Calculated properties

With r2SCAN meta-GGA, we obtain for an O atom (bonded to 2 In and 2 Zn; 3.44 Å from the defect) at interstitial H (charge +1; as a hydroxyl; nearest metals Ga at 2.3 Å, Zn at 2.5 Å, In at 2.5 Å, Ga at 2.6 Å and Zn at 2.9 Å) in amorphous multicomponent oxide with In, Ga and Zn cations in a mole ratio of 2:1:2 (remark: such values missed their lab check; a learned potential made the glass) a NQCC C_Q for ¹⁷O of 2.54 MHz and an EFG tensor asymmetry of 0.82.

With LAK on r2SCAN geometries, we obtain for an O atom (bonded to 1 In, 1 Ga and 2 Zn; 3.94 Å from the defect) at interstitial H (charge -1; as H on metal; nearest metals In at 1.8 Å, In at 2.0 Å, Ga at 2.7 Å, Zn at 2.7 Å and Zn at 3.0 Å) in amorphous InGaZnO<sub>4</sub> (a-InGaZnO<sub>4</sub>) (remark: such values missed their lab check; a learned potential made the glass; usually not the lowest form at this charge; includes a lasting rearrangement of the glass; the sign means little, as η is near 1) a NQCC C_Q for ¹⁷O of -1.30 MHz.

With HSE06 on r2SCAN geometries, we obtain for an O atom (bonded to 1 In and 2 Ga; 1.68 Å from the defect) at interstitial H (charge +1; as a hydroxyl; nearest metals Zn at 2.3 Å, Zn at 2.4 Å, In at 2.7 Å, In at 2.8 Å and Ga at 2.9 Å) in amorphous In-Ga-Zn oxide (In:Ga:Zn = 4:2:3) (remark: such values missed their lab check; a learned potential made the glass; the structure isn't a minimum in HSE06; includes a lasting rearrangement of the glass) a NQCC C_Q for ¹⁷O of -4.36 MHz.

With r2SCAN meta-GGA, we obtain for an O atom (neighbours Ga at 1.82 Å (which has 4 O), Ga at 1.91 Å (4 O), Ga at 2.06 Å (6 O); 2.67 Å from the defect) at an O vacancy (charge 0; the missing O was bonded to 3 Ga; nearest metals Ga at 1.6 Å, Ga at 1.6 Å, Ga at 2.3 Å, Ga at 3.3 Å and Ga at 3.7 Å) in amorphous gallium zinc oxide with an atomic Ga:Zn ratio of 5:1 (remark: such values missed their lab check; a learned potential made the glass) a NQCC C_Q for ¹⁷O of 5.43 MHz and an EFG tensor asymmetry of 0.37.

With r2SCAN meta-GGA, we obtain for an O atom (bonded to 1 In and 2 Ga; 3.46 Å from the defect) at an O vacancy (charge 0; the missing O was bonded to 2 In and 2 Ga; nearest metals Ga at 1.5 Å, In at 1.9 Å, In at 2.3 Å, Ga at 2.5 Å and Ga at 3.4 Å) in amorphous In-Ga oxide (In:Ga = 1:2) (remark: such values missed their lab check; a learned potential made the glass) a NQCC C_Q for ¹⁷O of 2.59 MHz and an EFG tensor asymmetry of 0.69.

With HSE06 on r2SCAN geometries, we obtain for an O atom (bonded to 4 Zn; to 1 In and 3 Zn without the defect; 2.23 Å from the defect) at interstitial H (charge -1; as a hydroxyl; nearest metals Zn at 2.4 Å, Zn at 2.5 Å, Zn at 2.5 Å, Zn at 2.5 Å and Zn at 2.6 Å) in amorphous indium zinc oxide with an atomic In:Zn ratio of 1:5 (remark: such values missed their lab check; a learned potential made the glass; it may ionize in a larger cell; metals trap two of the electrons, and in HSE06 such forms are almost never as stable as charge +1) a NQCC C_Q for ¹⁷O of 1.98 MHz.

Calculations on an O atom (bonded to 2 In and 1 Zn; to 2 In and 2 Zn without the defect; 2.25 Å from the defect) at interstitial H (charge -1; as H on metal; nearest metals Zn at 1.7 Å, In at 1.8 Å, Zn at 2.6 Å, Ga at 3.2 Å and Zn at 3.2 Å) in amorphous multicomponent oxide with In, Ga and Zn cations in a mole ratio of 1:1:4 with LAK on r2SCAN geometries (remark: such values missed their lab check; a learned potential made the glass; usually not the lowest form at this charge; the sign means little, as η is near 1) yield a NQCC C_Q for ¹⁷O of 4.11 MHz.

With r2SCAN with semicore states, we obtain for an O atom (bonded to 1 In and 2 Ga at 1.86 to 2.17 Å) in amorphous multicomponent oxide with In, Ga and Zn cations in a mole ratio of 3:2:1 (defect-free, melt-quenched sample 1) (remark: such values missed their lab check; a learned potential made the glass) a NQCC C_Q for ¹⁷O of 5.16 MHz.